First-principles data

According to hybrid DFT (HSE06), Mg substituting for Cu in CaLaCuSe2Te (Cmcm) (1 in 6) has a calculated widest gap near the Fermi level of 1.555 eV and a calculated gap between filled and empty levels of 0.000 eV.
According to GAM, the In_Ga^× defect (site 1 of 3) in monoclinic InGaAsSb (Cm) (36-atom host supercell, chemical potentials taken from the elemental phases) (remark: doubtful: it includes the strain energy of another functional's geometry) has a formation energy of 0.63 eV.
According to DFT (PBEsol), rhombohedral Ta2VN3 (R32) has a density of states within about 0.4 eV of the Fermi level of 0.119 states/eV per atom, a shear modulus (Hill average) of 248.4 GPa, a Young's modulus (Hill average) of 605.1 GPa, a highest zone-centre vibration of the computed cell of 640.4 cm⁻¹, an energy of mixing from TaN and VN in the P-6m2 structure of 24.38 meV/atom and a Poisson's ratio (Hill average) of 0.218.
At the HSE12 level, monoclinic Zr2CoNi (100) (P21/m) (9.8 Å thick) (remark: doubtful: it includes the strain energy of another functional's geometry) shows a surface energy of 1.63 J/m².
According to r²SCAN+rVV10, the Pb_In defect in hexagonal InGaSeTe (P63mc) (substitution level 1/8) (remark: doubtful: the moment doesn't fit the electron count, so bands are partly filled on this k-mesh) has a calculated gap between filled and empty levels of 0.000 eV.
According to PET-OMAD-S (machine-learned potential), the B_Cl^× defect (4-fold site) in monoclinic Sc4BBrCl4 (C2/m) (30-atom host supercell, chemical potentials taken from the elemental phases) has a formation energy of 5.19 eV.
At the hybrid DFT (HSE06) level, the (010) surface of BaSn2Te3 (C2/c) (9.9 Å film) shows a mean distance to the nearest neighbour of 3.194 Å, a distance between the film's outermost nuclei of 6.748 Å and a shortest distance between two atoms of 3.066 Å.
According to DFT-LDA, the (100) surface of CsAgCl2 (P4/nmm) (7.4 Å film) has an ionization potential of 5.53 eV.
At the DFT-LDA level, orthorhombic Ta2NbVN4 (Pmm2) shows a density of states within about 0.4 eV of the Fermi level of 0.154 states/eV per atom.
According to rVV10, the Re_Mo defect in hexagonal SnW2MoS8 (P-6m2) (substitution level 1/4) has a density of states within about 0.4 eV of the Fermi level of 0.182 states/eV per atom.
According to DFT (r2SCAN), tetragonal Cu4TiTe4 (I-42m) has a lattice constant a of 5.956 Å and a lattice constant c of 12.06 Å.
At the DFT (PBEsol) level, the Sr_La defect in orthorhombic LaAuPb (Cmc21) (substitution level 1/8) shows a substitution energy of 0.43 eV.